Relaxed structures from a DFT study of atomic H adsorbed on Ru(10-15) precovered with 17.7 Si per nm²

They can include metastable forms and reference structures, such as a clean host or a free molecule. Learned potentials proposed many of the starting structures, and made any amorphous part.

A slab (HRu80Si24), relaxed in rev-vdW-DF2 with the first 40 atoms held:
105
Lattice="12.5651 0 0 -1.1695 10.7792 0 0 0 25" pbc="T T F"
Ru 6.883 0.747 6
Ru 6.591 3.442 6
Ru 6.299 6.136 6
Ru 6.006 8.831 6
Ru 0.308 0.034 6.134
Ru 0.016 2.728 6.134
Ru -0.276 5.423 6.134
Ru -0.569 8.118 6.134
Ru 4.544 1.856 6.803
Ru 4.252 4.551 6.803
Ru 3.96 7.246 6.803
Ru 3.667 9.941 6.803
Ru 10.535 1.143 6.937
Ru 10.242 3.838 6.937
Ru 9.95 6.533 6.937
Ru 9.657 9.227 6.937
Ru 2.498 0.271 7.607
Ru 2.205 2.966 7.607
Ru 1.913 5.661 7.607
Ru 1.621 8.355 7.607
Ru 8.196 2.252 7.741
Ru 7.903 4.947 7.741
Ru 7.611 7.642 7.741
Ru 7.318 10.337 7.741
Ru 0.159 1.381 8.411
Ru -0.134 4.075 8.411
Ru -0.426 6.77 8.411
Ru -0.718 9.465 8.411
Ru 6.149 0.667 8.544
Ru 5.857 3.362 8.544
Ru 5.564 6.057 8.544
Ru 5.272 8.752 8.544
Ru 10.385 2.49 9.214
Ru 10.092 5.185 9.214
Ru 9.8 7.88 9.214
Ru 9.508 10.574 9.214
Ru 3.81 1.777 9.348
Ru 3.518 4.471 9.348
Ru 3.225 7.166 9.348
Ru 2.933 9.861 9.348
Ru 8.303 0.911 9.946
Ru 7.998 3.597 9.986
Ru 7.7 6.284 9.987
Ru 7.42 8.979 9.989
Ru 1.751 0.187 10.153
Ru 1.459 2.896 10.159
Ru 1.17 5.576 10.164
Ru 0.872 8.287 10.15
Ru 5.989 2.031 10.82
Ru 5.41 7.381 10.842
Ru 5.108 10.079 10.831
Ru 5.735 4.723 10.882
Ru 11.971 1.322 10.968
Ru 11.65 3.989 10.983
Ru 11.368 6.697 10.978
Ru 11.094 9.355 10.995
Ru 3.64 3.119 11.546
Ru 3.05 8.514 11.549
Ru 3.912 0.414 11.564
Ru 9.626 2.393 11.639
Ru 9.313 5.094 11.624
Ru 3.342 5.811 11.56
Ru 9.025 7.806 11.63
Ru 8.725 10.51 11.628
Ru 0.968 6.927 12.447
Ru 7.576 0.815 12.502
Ru 1.577 1.549 12.467
Ru 1.272 4.226 12.477
Ru 0.726 9.62 12.517
Ru 6.721 8.88 12.569
Ru 7.343 3.507 12.778
Ru 7.079 6.25 13.051
Ru 5.256 1.921 13.334
Ru 10.945 10.749 13.279
Ru 11.491 5.317 13.382
Ru 4.608 7.316 13.409
Ru 4.971 4.586 13.512
Si 9.654 3.716 13.606
Si 9.396 6.484 13.574
Ru 11.127 8.078 13.578
Si 9.011 9.273 13.599
Ru 4.505 10.035 13.577
Si 9.726 1.04 13.655
Ru 11.708 2.574 13.718
Si 3.122 3.096 13.893
Si 2.851 5.69 13.929
Si 2.608 8.526 13.923
Si 3.601 0.33 13.975
Si 1.486 0.3 14.754
Si 7.018 0.811 14.824
Si 0.77 5.962 14.848
Si 7.834 4.775 14.912
Si 7.424 8.053 14.898
Si 0.572 8.277 14.952
Si 1.216 2.574 15.069
Si 6.179 3.168 15.166
Si 5.705 6.098 15.261
Si 5.228 8.677 15.37
Si 11.245 1.032 15.574
Si 12.019 4.127 15.586
Si 11.2 9.596 15.623
Si 10.018 5.376 15.727
Si 9.666 7.736 15.836
Si 7.904 10.761 15.872
H 4.756 8.716 16.793

A slab (HRu80Si24), relaxed in rev-vdW-DF2 with the first 40 atoms held:
105
Lattice="12.5651 0 0 -1.1695 10.7792 0 0 0 25" pbc="T T F"
Ru 6.883 0.747 6
Ru 6.591 3.442 6
Ru 6.299 6.136 6
Ru 6.006 8.831 6
Ru 0.308 0.034 6.134
Ru 0.016 2.728 6.134
Ru -0.276 5.423 6.134
Ru -0.569 8.118 6.134
Ru 4.544 1.856 6.803
Ru 4.252 4.551 6.803
Ru 3.96 7.246 6.803
Ru 3.667 9.941 6.803
Ru 10.535 1.143 6.937
Ru 10.242 3.838 6.937
Ru 9.95 6.533 6.937
Ru 9.657 9.227 6.937
Ru 2.498 0.271 7.607
Ru 2.205 2.966 7.607
Ru 1.913 5.661 7.607
Ru 1.621 8.355 7.607
Ru 8.196 2.252 7.741
Ru 7.903 4.947 7.741
Ru 7.611 7.642 7.741
Ru 7.318 10.337 7.741
Ru 0.159 1.381 8.411
Ru -0.134 4.075 8.411
Ru -0.426 6.77 8.411
Ru -0.718 9.465 8.411
Ru 6.149 0.667 8.544
Ru 5.857 3.362 8.544
Ru 5.564 6.057 8.544
Ru 5.272 8.752 8.544
Ru 10.385 2.49 9.214
Ru 10.092 5.185 9.214
Ru 9.8 7.88 9.214
Ru 9.508 10.574 9.214
Ru 3.81 1.777 9.348
Ru 3.518 4.471 9.348
Ru 3.225 7.166 9.348
Ru 2.933 9.861 9.348
Ru 8.283 0.899 9.967
Ru 7.985 3.597 9.965
Ru 7.69 6.299 9.986
Ru 7.399 8.964 9.982
Ru 1.45 2.893 10.137
Ru 0.875 8.292 10.143
Ru 1.743 0.186 10.159
Ru 1.176 5.577 10.151
Ru 5.998 2.014 10.841
Ru 11.662 3.968 10.938
Ru 5.717 4.731 10.877
Ru 11.366 6.705 10.944
Ru 5.447 7.409 10.873
Ru 5.154 10.09 10.9
Ru 11.942 1.292 10.954
Ru 11.062 9.364 10.984
Ru 3.61 3.127 11.547
Ru 3.079 8.518 11.535
Ru 3.903 0.41 11.553
Ru 9.591 2.434 11.612
Ru 9.308 5.087 11.619
Ru 3.343 5.818 11.56
Ru 8.717 10.472 11.609
Ru 9.01 7.776 11.663
Ru 1.582 1.532 12.435
Ru 1.288 4.208 12.439
Ru 1.015 6.938 12.41
Ru 0.697 9.586 12.494
Ru 7.603 0.859 12.725
Ru 7.28 3.503 12.661
Ru 6.831 8.968 13.138
Ru 11.581 5.304 13.213
Ru 7.151 6.135 13.156
Ru 5.165 1.946 13.326
Ru 4.65 7.31 13.444
Ru 10.957 10.728 13.438
Si 10.014 1.157 13.461
Ru 4.886 4.608 13.474
Ru 4.342 10.057 13.513
Si 9.782 3.716 13.603
Si 9.509 6.439 13.596
Si 9.191 9.156 13.555
Ru 11.306 7.995 13.749
Ru 11.912 2.64 13.845
Si 3.359 0.339 13.927
Si 2.99 3.13 13.935
Si 2.717 5.769 13.932
Si 2.562 8.452 13.886
Si 1.266 0.853 14.837
Si 0.537 6.373 14.812
Si 6.517 0.873 15.027
Si 6.22 3.309 15.022
Si 8.138 4.614 14.981
Si 7.463 10.709 14.973
Si 7.551 7.644 15.067
Si 0.642 8.766 15.13
Si 5.7 6.02 15.281
Si 5.399 8.783 15.289
Si 11.809 4.428 15.488
Si 1.227 3.081 15.566
Si 10.97 0.997 15.661
Si 11.125 9.663 15.763
Si 9.837 7.603 15.851
Si 9.851 5.323 16.557
H 9.575 5.062 18.01

A slab (Ru80Si24), relaxed in rev-vdW-DF2 with the first 40 atoms held:
104
Lattice="12.5651 0 0 -1.1695 10.7792 0 0 0 25" pbc="T T F"
Ru 6.883 0.747 6
Ru 6.591 3.442 6
Ru 6.299 6.136 6
Ru 6.006 8.831 6
Ru 0.308 0.034 6.134
Ru 0.016 2.728 6.134
Ru -0.276 5.423 6.134
Ru -0.569 8.118 6.134
Ru 4.544 1.856 6.803
Ru 4.252 4.551 6.803
Ru 3.96 7.246 6.803
Ru 3.667 9.941 6.803
Ru 10.535 1.143 6.937
Ru 10.242 3.838 6.937
Ru 9.95 6.533 6.937
Ru 9.657 9.227 6.937
Ru 2.498 0.271 7.607
Ru 2.205 2.966 7.607
Ru 1.913 5.661 7.607
Ru 1.621 8.355 7.607
Ru 8.196 2.252 7.741
Ru 7.903 4.947 7.741
Ru 7.611 7.642 7.741
Ru 7.318 10.337 7.741
Ru 0.159 1.381 8.411
Ru -0.134 4.075 8.411
Ru -0.426 6.77 8.411
Ru -0.718 9.465 8.411
Ru 6.149 0.667 8.544
Ru 5.857 3.362 8.544
Ru 5.564 6.057 8.544
Ru 5.272 8.752 8.544
Ru 10.385 2.49 9.214
Ru 10.092 5.185 9.214
Ru 9.8 7.88 9.214
Ru 9.508 10.574 9.214
Ru 3.81 1.777 9.348
Ru 3.518 4.471 9.348
Ru 3.225 7.166 9.348
Ru 2.933 9.861 9.348
Ru 8.284 0.9 9.97
Ru 7.987 3.595 9.968
Ru 7.691 6.298 9.989
Ru 7.399 8.964 9.982
Ru 1.452 2.895 10.137
Ru 0.877 8.291 10.14
Ru 1.744 0.183 10.155
Ru 1.176 5.573 10.153
Ru 5.999 2.013 10.845
Ru 11.67 3.958 10.935
Ru 5.718 4.732 10.874
Ru 11.368 6.711 10.935
Ru 5.446 7.409 10.874
Ru 5.152 10.092 10.904
Ru 11.939 1.29 10.954
Ru 11.062 9.361 10.992
Ru 3.612 3.126 11.54
Ru 3.076 8.518 11.537
Ru 3.903 0.412 11.555
Ru 9.598 2.435 11.619
Ru 9.309 5.088 11.628
Ru 3.341 5.819 11.56
Ru 8.717 10.469 11.611
Ru 9.006 7.776 11.663
Ru 1.577 1.529 12.425
Ru 1.014 6.936 12.404
Ru 1.291 4.198 12.47
Ru 0.695 9.589 12.496
Ru 7.596 0.858 12.731
Ru 7.279 3.508 12.659
Ru 7.142 6.148 13.139
Ru 6.816 8.968 13.118
Ru 11.584 5.309 13.168
Ru 5.163 1.947 13.331
Ru 4.648 7.316 13.439
Ru 10.952 10.733 13.43
Si 9.982 1.138 13.471
Ru 4.885 4.618 13.466
Ru 4.333 10.059 13.525
Si 9.729 3.731 13.622
Si 9.501 6.433 13.612
Si 9.178 9.154 13.569
Ru 11.296 7.992 13.677
Ru 11.841 2.652 13.808
Si 3.336 0.339 13.932
Si 3.025 3.106 13.918
Si 2.716 5.775 13.938
Si 2.548 8.453 13.89
Si 1.238 0.925 14.84
Si 0.519 6.355 14.797
Si 6.515 0.882 15.034
Si 6.258 3.326 14.985
Si 7.454 10.693 14.999
Si 8.148 4.673 15.057
Si 7.556 7.652 15.06
Si 0.605 8.741 15.113
Si 5.706 6.018 15.272
Si 5.409 8.784 15.282
Si 1.149 3.242 15.383
Si 11.641 4.479 15.475
Si 10.984 0.991 15.657
Si 11.084 9.617 15.725
Si 9.844 7.519 15.85
Si 9.745 5.283 16.876
